Computed values

[PBEsol on r²SCAN+rVV10 geometries] a shorted capacitor of polar (Pca21) Hf0.5Zr0.5O2 (001) between Mo(110) electrodes, 8 cation planes thick, ordered alloy, bcc Mo strained to fit the film, abrupt single-domain model, polarization counted from cubic fluorite, with W in place of all the outermost cations and 1 O added for each outermost cation at its top interface, polarized toward the top interface (remark: the same calculation in HSE06 missed its lab check): conduction-band offset from the electrode Fermi level (P away from the interface) = 1.41 eV, φBn at the interface where P points from the film into the electrode = 1.16 eV, hole barrier Φh at the interface with negative bound polarization charge = 2.64 eV, Schottky barrier for holes ΦBp (P toward the contact) = 2.89 eV
[r²SCAN+rVV10] a shorted capacitor of wurtzite Al0.67Sc0.33N (0001) between Ti-ended TiN(111) electrodes, 8 cation planes thick, ordered alloy with zigzag chains of the rarer cation, at +2% biaxial strain, rock-salt TiN strained to fit the film, abrupt single-domain model (remark: the same calculation in HSE06 missed its lab check): conduction-band offset from the electrode Fermi level (P away from the interface) = 0.45 eV, φBn at the interface where P points from the film into the electrode = 1.50 eV, hole barrier Φh at the interface with negative bound polarization charge = 2.59 eV, Schottky barrier for holes ΦBp (P toward the contact) = 1.54 eV
[PBEsol in Quantum ESPRESSO on r²SCAN+rVV10 geometries] wurtzite Al0.67Sc0.33N(0001) thin-film capacitor with its top and bottom Au(111) electrodes shorted together, 8 cation planes thick, ordered alloy with zigzag chains of the rarer cation, fcc Au strained to fit the film, abrupt single-domain model (remark: the same calculation in HSE06 missed its lab check; an electrode reconstructed): conduction-band offset from the electrode Fermi level (P away from the interface) = 1.80 eV, φBn at the interface where P points from the film into the electrode = 1.18 eV, hole barrier Φh at the interface with negative bound polarization charge = 0.80 eV, Schottky barrier for holes ΦBp (P toward the contact) = 1.41 eV
[LDA on r²SCAN+rVV10 geometries] tetragonal P4mm PbTiO3(001) ferroelectric capacitor with Pt(001) electrodes under short-circuit boundary conditions, 25 cation planes thick, ending in TiO2, fcc Pt strained to fit the film, abrupt single-domain model (remark: the same calculation in HSE06 missed its lab check; a band edge may be pinned at the Fermi level): conduction-band offset from the electrode Fermi level (P away from the interface) = 0.66 eV, φBn at the interface where P points from the film into the electrode = 0.22 eV, hole barrier Φh at the interface with negative bound polarization charge = 0.98 eV, Schottky barrier for holes ΦBp (P toward the contact) = 1.42 eV
[HSE06 band edges on the r²SCAN+rVV10 line-up] wurtzite AlN(0001) thin-film capacitor with its top and bottom Ni(111) electrodes shorted together, 8 cation planes thick, fcc Ni strained to fit the film, abrupt single-domain model (remark: this method missed its lab check): conduction-band offset from the electrode Fermi level (P away from the interface) = 3.03 eV, φBn at the interface where P points from the film into the electrode = 3.26 eV, hole barrier Φh at the interface with negative bound polarization charge = 2.64 eV, Schottky barrier for holes ΦBp (P toward the contact) = 2.41 eV
[r²SCAN+rVV10] a shorted capacitor of polar (Pca21) Hf0.5Zr0.5O2 (001) between Ta(001) electrodes, 8 cation planes thick, ordered alloy, bcc Ta strained to fit the film, abrupt single-domain model, polarization counted from cubic fluorite (remark: the same calculation in HSE06 missed its lab check): conduction-band offset from the electrode Fermi level (P away from the interface) = 1.37 eV, φBn at the interface where P points from the film into the electrode = 1.02 eV, hole barrier Φh at the interface with negative bound polarization charge = 3.23 eV, Schottky barrier for holes ΦBp (P toward the contact) = 3.58 eV
[TASK on r²SCAN+rVV10 geometries] a shorted capacitor of polar (Pca21) HfO2 (001) between B-ended ZrB2(0001) electrodes, 8 cation planes thick, AlB2-type ZrB2 strained to fit the film, abrupt single-domain model, polarization counted from cubic fluorite (remark: the same calculation in HSE06 missed its lab check): conduction-band offset from the electrode Fermi level (P away from the interface) = 2.97 eV, φBn at the interface where P points from the film into the electrode = 3.80 eV, hole barrier Φh at the interface with negative bound polarization charge = 2.98 eV, Schottky barrier for holes ΦBp (P toward the contact) = 2.15 eV
[r²SCAN+rVV10] tetragonal P4mm PbZr0.5Ti0.5O3(001) ferroelectric capacitor with Ag(001) electrodes under short-circuit boundary conditions, 17 cation planes thick, ending in (Zr,Ti)O2, ordered alloy, fcc Ag strained to fit the film, abrupt single-domain model (remark: the same calculation in HSE06 missed its lab check; sensitive to the k-mesh; a band edge is near the Fermi level in r2SCAN+rVV10, so carriers may spill into the film): conduction-band offset from the electrode Fermi level (P away from the interface) = 1.83 eV, φBn at the interface where P points from the film into the electrode = 0.24 eV, hole barrier Φh at the interface with negative bound polarization charge = 0.99 eV, Schottky barrier for holes ΦBp (P toward the contact) = 2.58 eV
[RPBE on r²SCAN+rVV10 geometries] ferroelectric Pca2_1 Hf0.5Zr0.5O2(001) film sandwiched between Ti-terminated TiN(111) electrodes under short-circuit conditions, 8 cation planes thick, ordered alloy, at +2% biaxial strain, rock-salt TiN strained to fit the film, abrupt single-domain model, polarization counted from cubic fluorite (remark: the same calculation in HSE06 missed its lab check; a band edge is near the Fermi level in r2SCAN+rVV10, so carriers may spill into the film): conduction-band offset from the electrode Fermi level (P away from the interface) = 0.66 eV, φBn at the interface where P points from the film into the electrode = 0.23 eV, hole barrier Φh at the interface with negative bound polarization charge = 3.49 eV, Schottky barrier for holes ΦBp (P toward the contact) = 3.92 eV
[TASK on r²SCAN+rVV10 geometries] (111)-oriented polar orthorhombic Hf0.5Zr0.5O2 (space group Pca2_1) between short-circuited (0001)-oriented ruthenium electrodes, 6 cation planes thick, ordered alloy, hcp Ru strained to fit the film, abrupt single-domain model, polarization counted from cubic fluorite, with Si in place of all the outermost cations at its top interface, polarized away from the top interface (remark: the same calculation in HSE06 missed its lab check; the film became distorted at an interface): conduction-band offset from the electrode Fermi level (P away from the interface) = 2.10 eV, φBn at the interface where P points from the film into the electrode = 2.37 eV, hole barrier Φh at the interface with negative bound polarization charge = 3.13 eV, Schottky barrier for holes ΦBp (P toward the contact) = 2.87 eV
[LDA on r²SCAN+rVV10 geometries] shorted SrMoO3(001)/KNbO3(001)/SrMoO3(001) MFM stack (tetragonal P4mm ferroelectric, SrO electrode termination), 17 cation planes thick, ending in NbO2, cubic perovskite SrMoO3 strained to fit the film, abrupt single-domain model (remark: the same calculation in HSE06 missed its lab check; sensitive to the k-mesh; carriers spilled into the film in r2SCAN+rVV10, so barriers and fields reflect a pinned band edge, not the interface; rough, as the potential in the film isn't linear): conduction-band offset from the electrode Fermi level (P away from the interface) = -0.41 eV, φBn at the interface where P points from the film into the electrode = -0.42 eV, hole barrier Φh at the interface with negative bound polarization charge = 1.91 eV, Schottky barrier for holes ΦBp (P toward the contact) = 1.92 eV
[LDA on r²SCAN+rVV10 geometries] short-circuited TiN(111)/GaN(0001)/TiN(111) capacitor with a wurtzite film and Ti-terminated electrodes, 8 cation planes thick, rock-salt TiN strained to fit the film, abrupt single-domain model (remark: the same calculation in HSE06 missed its lab check; the electrode is strained by up to 6.6%; carriers spilled into the film in r2SCAN+rVV10, so barriers and fields reflect a pinned band edge, not the interface; in GaN, electron barriers came out too high and hole barriers too low): conduction-band offset from the electrode Fermi level (P away from the interface) = -0.04 eV, φBn at the interface where P points from the film into the electrode = 0.55 eV, hole barrier Φh at the interface with negative bound polarization charge = 2.00 eV, Schottky barrier for holes ΦBp (P toward the contact) = 1.41 eV
[PBEsol on r²SCAN+rVV10 geometries] a shorted capacitor of wurtzite AlN (0001) between Zr-ended ZrB2(0001) electrodes, 8 cation planes thick, AlB2-type ZrB2 strained to fit the film, abrupt single-domain model (remark: the same calculation in HSE06 missed its lab check): conduction-band offset from the electrode Fermi level (P away from the interface) = 0.35 eV, φBn at the interface where P points from the film into the electrode = 2.40 eV, hole barrier Φh at the interface with negative bound polarization charge = 3.93 eV, Schottky barrier for holes ΦBp (P toward the contact) = 1.88 eV
[PBEsol on r²SCAN+rVV10 geometries] wurtzite Al0.67Sc0.33N(0001) thin-film capacitor with its top and bottom Pt(111) electrodes shorted together, 8 cation planes thick, ordered alloy with zigzag chains of the rarer cation, at -1% biaxial strain, fcc Pt strained to fit the film, abrupt single-domain model (remark: the same calculation in HSE06 missed its lab check): conduction-band offset from the electrode Fermi level (P away from the interface) = 1.67 eV, φBn at the interface where P points from the film into the electrode = 2.01 eV, hole barrier Φh at the interface with negative bound polarization charge = 1.29 eV, Schottky barrier for holes ΦBp (P toward the contact) = 0.95 eV
[TASK on r²SCAN+rVV10 geometries] shorted capacitor of monoclinic (P21/c) ZrO2 (001) between Ti-ended TiN(111) electrodes, 8 cation planes thick, clamped to the polar phase's lattice, twofold axis a along the polar phase's long axis, rock-salt TiN strained to fit the film, abrupt single-domain model (remark: the same calculation in HSE06 missed its lab check): electron injection barrier (average of top and bottom contacts) = 0.64 eV, hole barrier height averaged over both interfaces = 4.38 eV
[PBEsol on r²SCAN+rVV10 geometries] a shorted capacitor of polar (Pca21) Hf0.5Zr0.5O2 (001) between W(110) electrodes, 8 cation planes thick, ordered alloy, at -1% biaxial strain, bcc W strained to fit the film, abrupt single-domain model, polarization counted from cubic fluorite (remark: the same calculation in HSE06 missed its lab check): conduction-band offset from the electrode Fermi level (P away from the interface) = 1.42 eV, φBn at the interface where P points from the film into the electrode = 1.61 eV, hole barrier Φh at the interface with negative bound polarization charge = 2.64 eV, Schottky barrier for holes ΦBp (P toward the contact) = 2.45 eV
[TASK on r²SCAN+rVV10 geometries] a shorted capacitor of polar (Pca21) HfO2 (111) between W-ended WN(0001) electrodes, 6 cation planes thick, NiAs-type WN strained to fit the film, abrupt single-domain model, polarization counted from cubic fluorite (remark: the same calculation in HSE06 missed its lab check; the electrode is strained by up to 5.0%): conduction-band offset from the electrode Fermi level (P away from the interface) = 2.09 eV, φBn at the interface where P points from the film into the electrode = 2.86 eV, hole barrier Φh at the interface with negative bound polarization charge = 3.72 eV, Schottky barrier for holes ΦBp (P toward the contact) = 2.95 eV
[RPBE on r²SCAN+rVV10 geometries] MFM capacitor of tetragonal (P4mm) BaTiO3 (001) with its Ir-terminated IrAl(001) top and bottom electrodes shorted, 16 cation planes thick, ending in TiO2 below and BaO above, CsCl-type IrAl strained to fit the film, abrupt single-domain model, polarized away from the top interface (remark: the same calculation in HSE06 missed its lab check; the electrode is strained by up to 6.2%; carriers spilled into the film in r2SCAN+rVV10, so barriers and fields reflect a pinned band edge, not the interface): conduction-band offset from the electrode Fermi level (P away from the interface) = -0.22 eV, φBn at the interface where P points from the film into the electrode = -0.12 eV, hole barrier Φh at the interface with negative bound polarization charge = 2.13 eV, Schottky barrier for holes ΦBp (P toward the contact) = 2.03 eV
[PBEsol with a finer k-mesh on r²SCAN+rVV10 geometries] a shorted capacitor of wurtzite AlN (0001) between NiAl(110) electrodes, 8 cation planes thick, CsCl-type NiAl strained to fit the film, abrupt single-domain model (remark: the same calculation in HSE06 missed its lab check; the electrode is strained by up to 6.0%): conduction-band offset from the electrode Fermi level (P away from the interface) = 1.90 eV, φBn at the interface where P points from the film into the electrode = 2.31 eV, hole barrier Φh at the interface with negative bound polarization charge = 2.34 eV, Schottky barrier for holes ΦBp (P toward the contact) = 1.93 eV
[HSE06 band edges on the r²SCAN+rVV10 line-up] short-circuited WSi2(110)/wurtzite AlN(0001)/WSi2(110) capacitor, 8 cation planes thick, tetragonal WSi2 strained to fit the film, abrupt single-domain model (remark: this method missed its lab check; an electrode reconstructed): conduction-band offset from the electrode Fermi level (P away from the interface) = 2.78 eV, φBn at the interface where P points from the film into the electrode = 3.10 eV, hole barrier Φh at the interface with negative bound polarization charge = 2.90 eV, Schottky barrier for holes ΦBp (P toward the contact) = 2.58 eV
[PBEsol with a finer k-mesh on r²SCAN+rVV10 geometries] polar orthorhombic Hf0.5Zr0.5O2(111) thin film (space group Pca2_1) with platinum (111) top and bottom electrodes shorted together, 6 cation planes thick, ordered alloy, fcc Pt strained to fit the film, abrupt single-domain model, polarization counted from cubic fluorite (remark: the same calculation in HSE06 missed its lab check; an electrode reconstructed): conduction-band offset from the electrode Fermi level (P away from the interface) = 2.10 eV, φBn at the interface where P points from the film into the electrode = 2.12 eV, hole barrier Φh at the interface with negative bound polarization charge = 1.92 eV, Schottky barrier for holes ΦBp (P toward the contact) = 1.90 eV
[PBEsol on r²SCAN+rVV10 geometries] shorted SrRuO3(001)/PbTiO3(001)/SrRuO3(001) MFM stack (tetragonal P4mm ferroelectric, RuO2 electrode termination), 17 cation planes thick, ending in PbO, cubic perovskite SrRuO3 strained to fit the film, abrupt single-domain model, with Ba in place of all the outermost cations at its top interface, polarized toward the top interface (remark: the same calculation in HSE06 missed its lab check; carriers spilled into the film in r2SCAN+rVV10, so barriers and fields reflect a pinned band edge, not the interface): conduction-band offset from the electrode Fermi level (P away from the interface) = 0.86 eV, φBn at the interface where P points from the film into the electrode = -0.29 eV, hole barrier Φh at the interface with negative bound polarization charge = 0.73 eV, Schottky barrier for holes ΦBp (P toward the contact) = 1.88 eV
[PBEsol in Quantum ESPRESSO on r²SCAN+rVV10 geometries] a shorted capacitor of wurtzite AlN (0001) between C-ended TaC(111) electrodes, 8 cation planes thick, rock-salt TaC strained to fit the film, abrupt single-domain model (remark: the same calculation in HSE06 missed its lab check): conduction-band offset from the electrode Fermi level (P away from the interface) = 1.25 eV, φBn at the interface where P points from the film into the electrode = 2.82 eV, hole barrier Φh at the interface with negative bound polarization charge = 3.00 eV, Schottky barrier for holes ΦBp (P toward the contact) = 1.42 eV
[RPBE on r²SCAN+rVV10 geometries] a shorted capacitor of polar (Pca21) HfO2 (001) between TaN(001) electrodes, 8 cation planes thick, rock-salt TaN strained to fit the film, abrupt single-domain model, polarization counted from cubic fluorite (remark: the same calculation in HSE06 missed its lab check; the electrode is strained by up to 6.4%; an electrode reconstructed): conduction-band offset from the electrode Fermi level (P away from the interface) = 1.68 eV, φBn at the interface where P points from the film into the electrode = 0.98 eV, hole barrier Φh at the interface with negative bound polarization charge = 2.85 eV, Schottky barrier for holes ΦBp (P toward the contact) = 3.55 eV